DFT results

Compound & Space group & System & Method & Energy of hydrolysis to H2S [eV per H₂O] \\
\hline
LiCuS$_{4}$ & Pna2$_{1}$ & anion: S & r²SCAN & -0.28 \\